DFT results

With DFT (r2SCAN), we obtain for an I dopant on a Te site (I_Te) (site 1 of 3) in Ca6SeTe5 (C2/m) (substituted fraction x = 1/20) a computed largest eigenvalue gap in the neighborhood of the Fermi level of 2.036 eV and a computed ε(lowest unoccupied) − ε(highest occupied) of 0.000 eV.
With DFT (r2SCAN), we obtain for lithium magnesium zirconium selenide (Li2MgZrSe4) (P2/m) a reciprocal of the direction-averaged inverse hole effective mass of 0.474 m_0, a Hill shear modulus of 30.70 GPa, a polycrystalline Young's modulus (Hill) of 76.02 GPa, a VRH Poisson's ratio of 0.238, a polycrystalline P-wave velocity of 4.474 km/s and a transverse wave speed cT in a polycrystalline solid of 2.623 km/s.
With DFT (r2SCAN), we obtain for the (100) surface of SrCuSF (P4/nmm) (13.6 Å film) a surface energy σ of 0.7 J/m^2.
Calculations on the (001) surface of scandium indium nitride (Sc2InN3) (Cmcm) (film thickness 6.8 Å) with TASK yield a conduction band minimum below the vacuum level of 1.4 eV.
With HSE03+SOC, we obtain for the intermetallic Au3Cu2 (001) surface (C2/m) (film thickness 4.5 Å) a computed electronic band gap of 0.0 eV.
With DFT-LDA, we obtain for the (010) surface of calcium yttrium zirconium nitride (Ca3YZr2N6) (C2/m) (film thickness 15.1 Å) (remark: doubtful: it includes the strain energy of another functional's geometry) a surface energy σ of 2.3 J/m^2.
Calculations on the intermetallic MgLaCu2Al (100) surface (I-4m2) (film thickness 6.2 Å) with hybrid DFT (HSE06) (remark: doubtful) yield an electronic density of states near the Fermi level (within about 0.2 eV) of 0.736 states/eV per atom.
Calculations on B5SbAs4 (R3m) with GFN1-xTB (tight binding) yield a computed largest eigenvalue gap in the neighborhood of the Fermi level of 0.790 eV and a computed ε(lowest unoccupied) − ε(highest occupied) of 0.790 eV.